DFT results

crystal  space group  system  functional  formation energy [eV/atom]
AgCoBiO4  #148  -  PBE+U  -1.0
TaNbS2Te2  -  two-dimensional crystal  MACE-MPA-0 (machine-learned potential)  -0.7